Simulation summary

Ti3VRh2Pt2 [No. 69]
functional: MACE-MPA-0 (machine-learned potential)
remark: not the ground state
ΔEf: -0.7 eV per atom

A15 Nb3Ir
functional: DFT (PBEsol)
DOS within ~0.4 eV of EF: 0.763 states/eV per atom
highest Γ-point phonon frequency of the simulation cell: 291.5 cm^-1

SnGe5S2Te4 [No. 8], -1% axial strain in the [100] direction
functional: DFT-LDA
calculated lowest direct bandgap: 0.553 eV

GeP2 [No. 205]
functional: DFT (PBEsol)
DOS within ~0.4 eV of EF: 0.250 states/eV per atom

BaHN [No. 107]
functional: revM11
calculated lowest direct bandgap: 7.786 eV

MoTe2 [No. 187]
functional: rVV10
calculated bandgap energy: 0.9 eV
lab value: MoTe2 (2H): band gap = 1.0 eV (approximate value)

SnCGeSi5 [Pmm2], +4.5% shear strain between [001] and [010]
functional: DFT-LDA
DOS within ~0.2 eV of EF: 0.080 states/eV per atom

Pd4Au [No. 71], +1% (010) biaxial strain
functional: r2SCAN meta-GGA
volume per atom: 15 Å³ per atom

LaLu3O6 [No. 31]
functional: HSE06 hybrid DFT
calculated bandgap energy: 3.9 eV

CaAg4P2 [No. 65], at a pressure of 5 GPa
functional: DFT-LDA
DOS within ~0.2 eV of EF: 0.233 states/eV per atom

CaSc2Pd3 [No. 123]
functional: TM
volume per atom: 19 Å³ per atom

Ba2InAl3 [Cm]
functional: HSEsol
calculated bandgap energy: 0.0 eV

HfZr2Al [No. 123]
functional: SevenNet-l3i5 (machine-learned potential)
remark: without LO-TO splitting
maximum zone-center phonon frequency (no LO-TO splitting): 252 cm^-1

NaHgBiF6 [No. 143]
functional: r2SCAN meta-GGA
hole effective mass (harmonic mean over directions): 1.998 m_e
Hill shear modulus: 31.30 GPa
polycrystalline Young's modulus (Hill): 83.77 GPa
stiffness matrix element C11: 125.3 GPa
stiffness matrix element C12: 62.32 GPa

Y3AgGa2 [No. 123]
functional: DFT (PBEsol)
stiffness matrix element C33: 92.62 GPa
stiffness matrix element C44: 48.46 GPa
ν (Hill average): 0.310
polycrystalline longitudinal elastic wave velocity vl: 4.249 km s⁻¹
transverse sound velocity vt of the polycrystalline aggregate: 2.229 km s⁻¹
Debye temperature ΘD from the average sound velocity: 263.8 K

Ba2PdCuP2 [No. 187]
functional: DFT (PBEsol)
remark: without LO-TO splitting
maximum zone-center phonon frequency (no LO-TO splitting): 294 cm^-1

Ti3Ni2Ga [No. 123]
functional: DFT (PBEsol)
ΔEf: -0.4 eV per atom

VSb2 [I4/mcm], on the lattice of FeSb2
functional: r2SCAN meta-GGA
remark: without LO-TO splitting
maximum zone-center phonon frequency (no LO-TO splitting): 222 cm^-1

PbCd3Se2S2 [No. 5]
functional: DFT (PBEsol)
lowest zone-center optical phonon frequency (negative if imaginary): 32.82 cm^-1
ε∞ (isotropic average): 7.221
isotropically averaged refractive index n(λ → ∞): 2.687

In2Hf2O7 [No. 12]
functional: DFT (PBEsol)
remark: without LO-TO splitting
maximum zone-center phonon frequency (no LO-TO splitting): 910 cm^-1

Sc2TiNb3Mo3Ga3 [No. 35]
functional: DFT (PBEsol)
remark: doubtful: it relaxed to a cell whose proportions differ from the given one's by over 8%
ΔEf: -0.3 eV per atom

SnGeTe [P4/nmm]
functional: MACE-MPA-0 (machine-learned potential)
ΔEf: 0.0 eV per atom

ZrNiSi [No. 186]
functional: DFT (PBEsol)
ΔEf: -0.9 eV per atom

FeNi4 [No. 71], -1.5% (100) biaxial strain
functional: AM05
DOS within ~0.2 eV of EF: 1.222 states/eV per atom
spin polarisation near the Fermi level: -72.97 %
largest single-site spin moment (m_max): 2.644 Bohr magnetons